[PW91] chromium monoantimonide (CrSb) in P63/mmc, pressurized to 7.5 GPa: net magnetization = 1.11 μB/atom
[PBE] CrVO4-type PVO4 in Cmcm (remark: not the ground state): net magnetization = 0.33 μB/atom
[LDA] MnBi2Se2Te2 in R3m, -2% biaxial strain in the (0001) plane: net magnetization = 0.71 μB/atom
[PBE+U] Rb2EuTa2O7 in Cmcm: net magnetization = 0.58 μB/atom
[PBE] MnNbAs2 in P-3m1, at the lattice parameters of MnNbSb2: net magnetization = 0.95 μB/atom
[r²SCAN+rVV10] cubic cobalt zirconium hexafluoride in Fm-3m, +2% isotropic strain within the (110) plane: net magnetization = 0.38 μB/atom
[optB88-vdW] TaMnB2 in Amm2: net magnetization = 0.40 μB/atom
[BLYP] Ba2ZrMnO6 in P4/mmm (remark: not the ground state): net magnetization = 0.30 μB/atom